At the GAM level, Mg4Ag2Au4InHg (P2/m, No. 10) shows a formation energy of -0.19 eV per atom. At the r2SCAN level, BaAg2SiSe2Te2 (Fmm2, No. 42) shows a formation energy of -0.77 eV per atom.